B2 ErZn (Pm-3m); PBEsol; calculated density 8.962 g/cc; mean NN distance 3.036 Å; a 3.506 Å; mean distance between the erbium site and the 8 closest atoms 3.036 Å [lab value: a = 3.531 Å (CsCl type)]
Ti6Ge2Ta (P-62m); r2SCAN; calculated density 6.653 g/cc; mean NN distance 2.644 Å; a 6.949 Å; lattice parameter c 3.661 Å; mean distance between the tantalum site and the 9 closest atoms 2.665 Å
MgSc2TiO (P4/mmm); r2SCAN; calculated density 3.516 g/cc; mean NN distance 2.349 Å; a 4.474 Å; lattice parameter c 4.201 Å; mean distance between the titanium site and the 2 closest atoms 2.100 Å
TiNb3Co7Ni (R3m); PBEsol; calculated density 9.123 g/cc; mean NN distance 2.449 Å; a 4.688 Å; lattice parameter c 22.89 Å; mean distance between the nickel site and the 6 closest atoms 2.347 Å
Be3CdHg3S7 (R3m); r2SCAN; calculated density 5.566 g/cc; mean NN distance 2.264 Å; a 3.810 Å; lattice parameter c 68.76 Å; mean distance between the mercury site and the 4 closest atoms 2.523 Å
HfV2NiSi2 (R-3m); r2SCAN; calculated density 6.705 g/cc; mean NN distance 2.420 Å; a 3.761 Å; lattice parameter c 23.96 Å; mean distance between the hafnium site and the 8 closest atoms 2.797 Å
Ga2Te3 (Fddd); PBEsol; calculated density 6.592 g/cc; mean NN distance 2.757 Å; a 7.776 Å; b-axis length 11.34 Å; lattice parameter c 23.87 Å; mean distance between the gallium site and the 6 closest atoms 2.831 Å [lab value: Ga2Te3 (zinc blende, F-43m): density 5.57 g/cm³]
SnI3 (R-3); HSE06+D3; calculated density 3.952 g/cc; mean NN distance 2.681 Å; a 7.625 Å; lattice parameter c 25.01 Å; mean distance between the tin site and the 4 closest atoms 2.718 Å